First-principles data

Cu$_5$Co$_7$ [P3m1]
functional: GGA-PBEsol
D(E) averaged from about 0.4 eV below to about 0.4 eV above E$_F$: 0.872 states/eV per atom
spin polarization near E$_F$: -49.43 %
largest single-site spin moment (m$_{max}$): 1.563 μ_B

SnPbGe2 [Cc]
functional: AM05
D(E) averaged from about 0.4 eV below to about 0.4 eV above E$_F$: 0.143 states/eV per atom

Ta$_5$VRhNi [P1], P1 ordered phase, 50% dissimilar pairs
functional: HSE
D(E) averaged from about 0.4 eV below to about 0.4 eV above E$_F$: 0.632 states/eV per atom

Ni$_{12}$AlSi$_3$ [P4/mmm], +4.5% strain applied along the [001] axis
functional: r²SCAN
D(E) averaged from about 0.4 eV below to about 0.4 eV above E$_F$: 0.760 states/eV per atom
strain energy per atom: 13.71 meV/atom
uniaxial normal stress (compression negative): 9.754 GPa

ordered Hf$_{0.5}$Ti$_{0.5}$Te$_2$ [P2/c]
functional: r²SCAN
D(E) averaged from about 0.4 eV below to about 0.4 eV above E$_F$: 0.395 states/eV per atom

BaPb$_3$ [R$\bar{3}$m], +1.6% (0001) biaxial strain, out-of-plane dimension fixed
functional: GGA-PBEsol
D(E) averaged from about 0.4 eV below to about 0.4 eV above E$_F$: 0.503 states/eV per atom
strain energy per atom: 3.737 meV/atom
average of the two in-plane principal stresses (tension taken as positive): 1.168 GPa

ZrTi$_3$Co$_2$Ni$_2$Ge$_4$ [Pm]
functional: r²SCAN
D(E) averaged from about 0.4 eV below to about 0.4 eV above E$_F$: 0.688 states/eV per atom

Ru2ZnGa [I4/mmm]
functional: r²SCAN
D(E) averaged from about 0.4 eV below to about 0.4 eV above E$_F$: 0.900 states/eV per atom